Computed values

Calculations on MnCo3 (space group Pmmn) with r2SCAN yield a volumetric mass density of 8.27 g cm⁻³, a cohesive energy E_c of 4.28 eV per atom and a total density of states (TDOS) at E_F of 0.863 per eV per atom.
Calculations on VMoC2 (space group R-3m) with r2SCAN yield a volumetric mass density of 7.36 g cm⁻³, a cohesive energy E_c of 6.58 eV per atom and a total density of states (TDOS) at E_F of 0.55 per eV per atom.
With r2SCAN+rVV10, we obtain for Sn3Ge2Sb2Te8 (space group P-3m1) a cell volume per atom of 30.6 Å3/atom.
With HSE06, we obtain for TlBiO2 (space group P-4) a calculated E_g^dir of 2.75 eV.
Calculations on Li3Fe3Te2O12 (space group P1) with r2SCAN yield a cell volume per atom of 10.6 Å3/atom.
Calculations on YMnIn (space group P3m1) with r2SCAN yield a magnetization M of 0.00 μB per atom.
Calculations on Mo3Co3Ge2P (space group P-62m) with PBE yield a formation energy from the elements of -0.28 eV per atom.
With PBE, we obtain for Mg2PtAg (space group Fm-3m) a formation energy from the elements of -0.57 eV per atom.
Calculations on ThTeSe2 (space group P21/m) with r2SCAN+rVV10 yield a calculated E_gap of 0.93 eV.
With HSE06, we obtain for Tl2O3 (space group C2/m) a calculated E_g^dir of 0.76 eV. Experiment gives Tl2O3 (Ia-3) a band gap of 1.4 eV (degenerate n-type).
With HSE06, we obtain for Na2TeO3 (space group P-3) a calculated E_g^dir of 4.68 eV.
With r2SCAN+rVV10, we obtain for AgBiOS (space group P4/nmm) a volumetric mass density of 8.63 g cm⁻³, an energy relative to competing phases of 0 meV per atom and a cohesive energy E_c of 3.66 eV per atom.
With r2SCAN, we obtain for SrAcVTcO6 (space group P21/m) a formation energy from the elements of -2.87 eV per atom.
Calculations on Cr5V3O16 (space group P1) with r2SCAN+U yield a volumetric mass density of 4.74 g cm⁻³, an energy relative to competing phases of 35 meV per atom and a total density of states (TDOS) at E_F of 0.11 per eV per atom.
With PBE, we obtain for CsZr2N3 (space group I4/mmm) a cell volume per atom of 16.7 Å3/atom.
With PBE, we obtain for La3Ti4O12 (space group Pm) a cell volume per atom of 12.6 Å3/atom.